DFT results

crystal & space group & theory & heat of formation [eV/atom] & lab value \\
\hline
monoclinic BaSnSb$_2$S$_6$ & P2$_1$/m & r2SCAN & -0.77 & - \\
4H-BaMnO$_2$ & - & r2SCAN+U & -2.45 & - \\
orthorhombic PtCu$_2$P$_2$ & Pca2$_1$ & r2SCAN+rVV10 & -0.41 & - \\
trigonal PbYbSnTe$_3$ & P3m1 & r2SCAN+rVV10 & -0.84 & - \\
monoclinic ZnCr$_4$N$_3$ & C2/m & r2SCAN & -0.61 & - \\
trigonal GeAs$_2$S & P$\bar{3}$m1 & rev-vdW-DF2 & -0.13 & - \\
triclinic La$_3$CuO$_5$ & P$\bar{1}$ & r2SCAN+rVV10 & -3.17 & - \\
monoclinic AlPO$_4$ (aluminium orthophosphate) & P2$_1$ & r2SCAN & -2.85 & AlPO4 (berlinite, P3121): formation enthalpy -1733.4 kJ/mol (298.15 K) \\
cubic Ti$_3$Se & Pm$\bar{3}$n & r2SCAN & -0.41 & - \\
triclinic PdIn$_2$SiSe$_6$ & P1 & r2SCAN+rVV10 & -0.53 & - \\
CoPd2Zn3 & P4/mmm & r2SCAN & -0.37 & - \\
rhombohedral LaGa$_3$O$_6$ & R3 & r2SCAN & -2.34 & - \\
orthorhombic Sr$_3$O$_2$ & Pmmn & r2SCAN & -2.33 & - \\
orthorhombic GeNbO$_4$ & Pna2$_1$ & r2SCAN & -2.30 & - \\
Ba3Zn3N4 & I-43m & r2SCAN & -0.24 & - \\
hexagonal V$_7$CrGa$_4$N$_4$ & P6$_3$mc & r2SCAN & -0.81 & - \\
AlSbO3S & P-1 & r2SCAN+rVV10 & -2.00 & - \\
hexagonal ZrNH & P$\bar{6}$2m & r2SCAN & -1.36 & - \\
monoclinic Ni$_2$ScO$_3$ & P2$_1$/m & r2SCAN+U & -2.04 & - \\
hexagonal SrMo$_6$Se$_6$ & P$\bar{6}$ & r2SCAN+rVV10 & -0.80 & - \\
rhombohedral SrBiMnFeO$_6$ & R3 & r2SCAN+U & -2.04 & - \\
orthorhombic ordered In$_{0.5}$Ga$_{1.5}$O$_3$ & Pbca & r2SCAN & -1.99 & - \\
monoclinic ZrSnSiO$_6$ & C2/m & r2SCAN+rVV10 & -2.93 & - \\
Ti7WCo16Si8 & Fm-3m & r2SCAN & -0.62 & - \\